HSE06 predicts that CsCuF3 (space group P4/mbm) has a theoretical band gap of 3.73 eV.
HSE06+D3 gives C2N2S (space group Cmce) (on the lattice of C2N2Se) a theoretical band gap of 5.28 eV.
TASK gives TaS2 (space group P42/mnm) a theoretical band gap of 0.00 eV.
MS0 gives CuFe$_{2}$Ba$_{3}$O$_{8}$ (space group Pmmm, no. 47) a theoretical band gap of 0.00 eV.
HSEsol gives Al$_{5}$RhTa (space group P4/mmm, no. 123) (with the lattice vectors of ZrRhAl$_{5}$) a theoretical band gap of 0.00 eV.
r2SCAN predicts that tetragonal GaMn$_{3}$ (remark: not the ground state) has a theoretical band gap of 0.00 eV. In experiments on it, the band gap is 0 eV (tetragonal DO22, a metal, no gap).
HSE06 predicts that SnTi$_{2}$Sr$_{2}$O$_{8}$ (space group C2/m, no. 12) has a theoretical band gap of 4.64 eV.
r²SCAN+rVV10 gives BaSrAgSb (space group F-43m) a theoretical band gap of 0.34 eV.
PBEsol predicts that Mg2Hf2SbAs (space group Cmcm) (+1% biaxial strain in the (001) plane) has a theoretical band gap of 0.00 eV.
TPSSh predicts that RhBiF$_{6}$ (space group R-3, no. 148) has a theoretical band gap of 2.94 eV.
HSEsol predicts that CoRuSc$_{4}$ (space group I422, no. 97) (pressure: 4 GPa) has a theoretical band gap of 0.00 eV.
HSE06+D3(BJ) gives Ga$_{7}$InTe$_{2}$Se$_{6}$ (space group P3m1, no. 156) a theoretical band gap of 0.76 eV.
TM predicts that Ga$_{3}$ZnIr$_{4}$Ca$_{2}$ (space group P-4m2, no. 115) (remark: doubtful: the cell isn't fully relaxed) has a theoretical band gap of 0.00 eV.
r2SCAN predicts that Sr$_{2}$CN$_{2}$H$_{2}$ (space group P-3m1, no. 164) has a theoretical band gap of 3.39 eV.
PBEsol predicts that Sn$_{2}$NiCo$_{6}$Si$_{2}$ (space group P3m1, no. 156) (with the lattice vectors of Co$_{6}$NiGe$_{2}$Si$_{2}$) has a theoretical band gap of 0.00 eV.
HSE06 predicts that V$_{7}$Hf$_{2}$C$_{6}$ (space group P1, no. 1) (with the lattice vectors of Hf$_{2}$Nb$_{7}$C$_{6}$) has a theoretical band gap of 0.00 eV.
HSE06 predicts that Sc6YInAl4N12 (space group Cm) has a theoretical band gap of 3.47 eV.
optB88-vdW gives scheelite SrWO4 (space group I41/a) (+3% uniaxial strain along [110], other dimensions held) a theoretical band gap of 4.17 eV.
r2SCAN predicts that Ru$_{2}$TiTa (space group Pmma, no. 51) (+1% (010) biaxial strain) has a theoretical band gap of 0.00 eV.
r²SCAN+SOC predicts that Pb$_{4}$Pd$_{4}$La$_{3}$ (space group Immm, no. 71) has a theoretical band gap of 0.00 eV.
LDA predicts that C$_{14}$H$_{16}$N$_{2}$Te$_{6}$ (space group P-1, no. 2) (pressure: 4 GPa) has a theoretical band gap of 0.17 eV.
HSE06 predicts that HfCs$_{2}$Br$_{5}$I (space group I4mm, no. 107) (-2% (110) biaxial strain) has a theoretical band gap of 3.75 eV.
HLE16 predicts that C18H16O4S2 (space group P21/c) (at 4 GPa) has a theoretical band gap of 2.76 eV.
HSE06 gives Mo$_{2}$As$_{2}$P (space group Imm2, no. 44) (Imm2-type order, 10% pairs of dissimilar atoms) a theoretical band gap of 0.00 eV.